DFT results

## pristine GaN(10-10), surface Ga atom (bonded to 3 N, and to I of the adsorbate; 0.1 Å below the adsorbate-free surface's top heavy atom) beside reacted SiH2I2 (split into H2ISi (on Ga and N) and I (on Ga)), coverage 1.01 per nm²
r²SCAN ΔSCF on r²SCAN+rVV10 geometries results
remark: its lab check passed, but had no case like this; other products may be lower
Ga 2p3/2 chemical shift referenced to the substrate's own Ga 2p3/2 line: 0.27 eV
initial-state contribution to the Ga 2p3/2 core-level shift relative to the substrate peak: 0.34 eV
Ga 2p3/2 core-level shift from the substrate line (final-state part only): -0.07 eV